DFT results

formula & symmetry & case & theory & remark & result \\
\hline
BaCuTe$_2$ & P4/nmm, #129 & +0.5% (001) biaxial strain & PET-MAD-S 1.6 (machine-learned potential) & - & E(ε) − E(0) 0.374 meV per atom; average in-plane stress (σ$_{xx}$ + σ$_{yy}$)/2 (tensile > 0) 0.384 GPa \\
TaVIr$_6$ & P$\bar{6}$m2, #187 & - & MACE-MPA-0 (machine-learned potential) & without LO-TO splitting & ω$_{max}$(Γ) 183 cm⁻¹ \\
La$_6$Al$_2$NO & Fm$\bar{3}$m, #225 & -3% biaxial (110) strain at constant perpendicular cell length & DFT-r2SCAN & - & E(ε) − E(0) 26.47 meV per atom; average in-plane stress (σ$_{xx}$ + σ$_{yy}$)/2 (tensile > 0) -5.754 GPa \\
BaIrCu$_2$ & R$\bar{3}$m, #166 & in the unit cell of BaNiCu$_2$ & DFT-r2SCAN & - & bulk modulus 97 GPa \\
monoclinic ReSn₂S₃Se₃ & Cm & - & r2SCAN+rVV10 & - & volume per atom 22.5 Å³/atom \\
Mn$_2$Co$_{21}$B$_6$ & Fm$\bar{3}$m, #225 & - & DFT-r2SCAN & - & cell parameter a 10.41 Å; mass density 8.308 g/cm3; avg. NN distance r$_{NN}$ 2.110 Å; shortest center-to-vertex distance in the Mn coordination polyhedron 2.400 Å; largest Mn–ligand distance in the first coordination shell 2.400 Å \\
ordered Hf$_{3.5}$Zr$_{0.5}$CN & Pmm2, #25 & - & DFT-PBEsol & - & formation energy from the elements -1.04 eV per atom \\
CoSn & Pm$\bar{3}$m, #221 & in the unit cell of CoAl & DFT-r2SCAN & - & avg. NN distance r$_{NN}$ 2.445 Å; avg. NN distance at the Sn site (8 neighbors) 2.445 Å \\
Sn4Ga2S & C2/m & - & PET-OMat-S (machine-learned potential) & - & volume per atom 24.7 Å³/atom \\
U2O2Te & I4/mmm & - & MACE-MPA-0 (machine-learned potential) & - & volume per atom 19.2 Å³/atom \\
PbGe8Si3 & P3m1 & - & MS1 & doubtful: it includes the strain energy of another functional's geometry & formation energy from the elements 0.14 eV per atom \\
ordered Mg$_{0.4}$Zn$_{0.6}$S & Imm2, #44 & - & DFT-r2SCAN & - & formation energy from the elements -1.24 eV per atom \\
Ti$_3$Cu$_5$Al$_2$ & P4/mmm, #123 & - & EAM (force field) & - & bulk modulus 86 GPa \\
Mg2MnCl6 & C2/m & no spin & DFT-PBEsol & doubtful: it includes the strain energy of another functional's geometry & E − E$_{FM}$ (FM-initialized reference) 1959 meV per Mn atom \\
Pb$_6$Se$_5$Te & C2/m, #12 & at 2 gigapascals & DFT-HSE06 & - & calculated band gap 0.69 eV \\
K4Ta3NbO12 & Im-3m & - & DFT-PBEsol & doubtful & harmonic average of the effective mass of holes over crystal directions 1.449 m_e \\
Y$_3$PdIn$_5$ & P$\bar{6}$2m, #189 & - & r2SCAN+SOC & - & volume per atom 24.0 Å³/atom \\
Ti$_2$NbVO$_8$ & P2/m, #10 & +1.5% (001) biaxial strain & AM05 & - & electronic DOS in a window of about ±0.4 eV centered on the Fermi energy 0.320 states/eV per atom; spin polarization P close to the Fermi level 84.56 %; largest local magnetic moment (spin contribution) 1.610 Bohr magnetons \\
CaYCo2Ga & Imm2 & - & MS1 & - & formation energy from the elements -0.14 eV per atom \\
ZnMnO$_3$ & Cmcm, #63 & - & DFT-PBEsol & - & largest local magnetic moment (spin contribution) 2.503 Bohr magnetons \\
Ta$_2$SnO$_6$ & C2/c, #15 & at 20 gigapascals & DFT-HSE06 & - & largest Ta–ligand distance in the first coordination shell 2.059 Å; volumetric strain -18.48 % \\
MgIn$_2$Se$_4$ & P$\bar{4}$2m, #111 & - & DFT-r2SCAN & - & volume per atom 28.6 Å³/atom \\
Hf$_2$FeIn & P4/mmm, #123 & - & DFT (LDA) & - & volume per atom 17.4 Å³/atom \\
CaInAlSe4 & I-4 & - & DFT-HSE06 & - & formation energy from the elements -1.19 eV per atom \\
NbPt & Pm$\bar{3}$m, #221 & - & r2SCAN+rVV10 & - & volume per atom 16.8 Å³/atom \\
Au$_4$CuZnGa$_2$ & P4/mmm, #123 & in the unit cell of Rh$_4$CuZnGa$_2$ & DFT-r2SCAN & - & electronic DOS in a window of about ±0.2 eV centered on the Fermi energy 0.205 states/eV per atom \\
Cs$_3$Ag$_2$Cl$_3$IBr & I$\bar{4}$m2, #119 & - & DFT-r2SCAN & - & average electron effective mass 0.39 m_e \\
Ta$_2$MoSe$_4$Te$_2$ & P3m1, #156 & - & rVV10 & - & volume per atom 24.7 Å³/atom \\
UBC & Cmcm & +2.4% biaxial strain in the (001) plane, other dimensions held & DFT-r2SCAN & - & avg. NN distance r$_{NN}$ 1.857 Å; shortest center-to-vertex distance in the B coordination polyhedron 1.591 Å; largest B–ligand distance in the first coordination shell 1.591 Å \\
C$_{12}$H$_{10}$N$_2$Te$_2$ & P1, #1 & - & PET-OMAD-S+D3(BJ) (machine-learned potential) & without LO-TO splitting & ω$_{max}$(Γ) 3027 cm⁻¹ \\
Ag7Al3 & C2/m & - & DFT-PBEsol & - & calculated band gap 0.00 eV \\
AgCu$_2$GaS$_4$ & Pmn2$_1$, #31 & uniaxial strain ∥ [001]: -3%, transverse dimensions constant & DFT-r2SCAN & - & avg. NN distance r$_{NN}$ 2.265 Å; shortest center-to-vertex distance in the Ga coordination polyhedron 2.265 Å; largest Ga–ligand distance in the first coordination shell 2.283 Å \\